First-principles data

ωB97M-V//r2SCAN+rVV10 run on adsorbate-free anatase TiO2(001), etch step CH3F(g) → CH3 (on 1 O) + F (on 1 Ti) (CH3F breaking its C-F bond), cell area 1.28 nm² (remark: not checked against measurements) finished: adsorption energy E_ads prior to reaction, with negative values for exothermic adsorption = -0.76 eV, energy of reaction, separated reactants to product = -2.51 eV
r2SCAN+rVV10 run on S-adsorbed Ni(100) (θ = 16.7 S/nm², initially adsorbate-free surface), cell area 0.96 nm² (remark: a rebuilt layer, which a real surface needn't reach; its electronic state is in doubt) finished: ⟨q_Bader⟩ before modification, surface Ni sites taking up 2 added S = 0.02 e, mean Bader charge of surface Ni bonded to 2 added S, after modification = 0.17 e, initial mean bond distance to back-bonded Ni neighbors, intact bonds, for surface Ni that takes up 2 added S = 2.454 Å, d_bb(Ni–Ni), mean over intact back bonds, after modification, surface Ni bonded to 2 added S = 2.482 Å
DFT (r2SCAN) run on O at the Mo(110)/Si-terminated 3C-SiC(111) coincidence interface, solute occupying an Mo site 1.9 Å from the interface plane, one per 0.84 nm², surface cells matched 6:5, rotated by 19.5°, SiC strained 2.3% and 0.2% (remark: not checked against measurements; an idealized interface, with no sites tried inside the SiC; the solute relaxes over 1 Å off that site) finished: energy of the segregated solute minus that of the solute on an interstitial site in bulk Mo = -1.83 eV
r2SCAN ΔSCF on r2SCAN+rVV10 geometries run on bare C54-phase TiSi2(001), Zn atom (bonded to 2 C, and to 2 Si and 2 Ti of the surface) of intact adsorbed ZnEt2, at a coverage of 0.64/nm² (remark: its lab check passed, but had no case like this; the thin slab distorts; the surface is metastable, as it has a lower form; its calibration, in a metal, may not carry over) finished: Zn 2p3/2 binding energy (referenced to the Fermi level, calibrated to one measured line) = 1021.48 eV